First-principles data

compound & symmetry & system & functional & remark & result \\
\hline
otherwise H-passivated Si(001)-(2×1) surface & - & band of the Si-C stretch of CH bonded to C and Si (mixed with the motion of the slab's own bonds; 2 modes per cell) at the reacting site after the step C2H2(g) → C2H2* (at the two atoms of one dimer (bare Si and bare Si)), cell area 2.4 nm² & rev-vdW-DF2 & the product may have lower forms & mean length of the stretching bonds 1.908 Å \\
gaseous Nb(OMe)3 & - & name: trimethoxoniobium & binary-encounter-Bethe (BEB) theory on Hartree-Fock orbitals with an ωB97M-V threshold & not checked against measurements; Hartree-Fock's electronic state may differ from DFT's & total electron-impact ionization cross section at 8 eV 0.906 Å²; total electron-impact ionization cross section at 10 eV 1.65 Å²; total electron-impact ionization cross section at 12 eV 2.25 Å²; total electron-impact ionization cross section at 15 eV 3.89 Å²; total electron-impact ionization cross section at 20 eV 7.15 Å²; total electron-impact ionization cross section at 30 eV 12.5 Å² \\
neutral Li atom interacting with a neutral Pd atom in vacuum & - & lowest-lying state found, central collision (b = 0), energy in the centre-of-mass frame & scalar-relativistic CCSD(T) & not checked against measurements & distance of closest approach (at 1000 eV) 0.3231 Å; distance of closest approach (at 3000 eV) 0.1903 Å \\
outward migration of atomic nitrogen at the silicon-terminated (011) surface of IrSi & - & axes b < a < c, 1.3 N atoms/nm², from its most stable site 2.15 to 4.3 Å deep to that up to 2.15 Å deep & r²SCAN+rVV10 on rescaled rev-vdW-DF2 geometries & not checked against measurements; a whole plane shifted sideways, so it may depend on the slab's size & overall barrier (without zero-point energy) 1.49 eV \\
LaAg$_2$In & Fm-3m, #225 & relaxed using the r2SCAN functional & LAK + Boltzmann transport with a constant relaxation time & the same calculation in r2SCAN missed its lab check on Hall coefficients for a constant mean free path; the lattice has imaginary phonons at 295 K in one or more functionals & ordinary weak-field Hall coefficient at 295 K (negative if electron-like) -0.504 ×10⁻¹⁰ m³/C \\
a rearranged form of amorphous InGaZnO4 with OH, after adsorbing 3.4 HF per nm² & - & 1.16 nm² cell & r²SCAN+rVV10 & a rebuilt layer, which a real surface needn't reach; one patch of a glass that a learned potential made & shift of the vacuum level from the unmodified surface (against the potential deep in the slab) 0.58 eV \\
gaseous AsCl3 & - & name: arsenic trichloride & binary-encounter-Bethe (BEB) theory on Hartree-Fock orbitals with an ωB97M-V threshold & not checked against measurements & peak total electron-impact ionization cross section 12.3 Å²; electron energy at the peak of the ionization cross section 69 eV \\
monoclinic HfO$_2$ & P2$_1$/c, #14 & N$_\text{O}$–N$_\text{O}$ complex, charge +3, spin 1/2, on the O site with 3 Hf at a mean 2.08 Å and the O site with 3 Hf at a mean 2.08 Å, about C1 symmetry, nucleus: N with 1 N at 1.18 Å and 3 Hf at 2.33 to 2.84 Å, part of the defect and with the most spin, mean of 2 alike & PBEsol on HSE06 geometries & - & isotropic ¹⁴N hyperfine coupling a 2.48 MHz; axial ¹⁴N hyperfine coupling b (A∥ = a + 2b) 19.2 MHz; quadrupole coupling eQVzz/h of ¹⁴N 3.56 MHz; net spin on the atom (in its Voronoi cell) 0.366 electrons \\